Calculated properties

r2SCAN+U predicts that Mn3O2(BO3) [Pbam, no. 55] has a formation enthalpy of -2.24 eV atom⁻¹.
r2SCAN+U gives CaMnF5 [C2/c, no. 15] a formation enthalpy of -3.41 eV atom⁻¹.
r²SCAN predicts that CeMnAsO [P4/nmm, no. 129] has a formation enthalpy of -2.15 eV atom⁻¹.
r²SCAN predicts that Nb4Co5As5 [I-4, no. 82] has a formation enthalpy of -0.50 eV atom⁻¹.